Computed values

Crystal, System, Functional, Remark, Isotropic hyperfine coupling constant of ¹⁷⁷Hf [MHz], ¹⁷⁷Hf dipolar HFC A_dip (A∥ = A_iso + 2A_dip) [MHz]
monoclinic hafnium dioxide, "(C_O–W_Hf) defect complex, charge -2, spin 1, on the O site with 4 Hf at a mean 2.20 Å, about C1 symmetry, nucleus: Hf with 6 O at 2.08 to 2.30 Å and 1 C at 2.10 Å, 3.88 Å from the atom with the most spin", r2SCAN on HSE06 geometries, hardly checked against measurements for such a metal; the isotropic part lacks core polarization, 11.8, 1.31